Computed values

CLiRu₃ (Pm3̄m, #221), lattice parameters set to LiFe₃C values
functional: PBEsol+SOC
electronic density of states near the Fermi level (within about 0.2 eV): 0.966 states/eV per atom

O₁₀Sn₃Sr₄ (I4/mmm, #139), +2.4% (100) biaxial strain
functional: GGA-PBEsol
hole conductivity effective mass (directional harmonic mean): 1.278 m_0
strain energy Es: 13.84 meV atom⁻¹
mean in-plane stress σ∥ (positive = tensile): 6.549 GPa

In3Al2P3Sb2 (Imm2), +1% uniaxial strain along [100], other dimensions held
functional: evGW0@r2SCAN
theoretical lowest direct bandgap: 1.155 eV

HgCl2 (R-3m)
functional: rev-vdW-DF2
G_VRH: 4.14 GPa
VRH Young's modulus: 11.70 GPa
c11: 42.38 GPa
c12: 29.01 GPa
c13: 13.29 GPa